compound & case & theory & remark & result \\
\hline
polar o-phase of Hf₀.₅Zr₀.₅O₂ (Pca2₁) & ε = -3% (biaxial), (101) film, Hf₁₆Zr₁₆O₆₄ SQS supercell, uniform P reversal, spacer and polar layers trading places & r2SCAN+rVV10 & not checked against measurements & spontaneous polarization Ps (half the switched charge along c) 60.1 μC/cm2; OOP spontaneous polarization 44.5 μC/cm2 \\
wurtzite AlN doped with 16.7% Y on the cation sites, with the dopants aligned in continuous columns along the c axis & stress: 0, cell: Al₄₀Y₈N₄₈, polarization switching: homogeneous, path: via layered hexagonal & r2SCAN+rVV10 & - & spontaneous polarization Ps (half the switched charge along c) 118.6 μC/cm2; average relative displacement of anions and cations on polarization reversal 1.133 angstrom; Z* of an anion averaged over its travel -2.98 e \\